First-principles data

* Ru, +3% [11-20] uniaxial strain: r²SCAN (remark: without LO-TO splitting) highest zone-center phonon frequency 260 cm⁻¹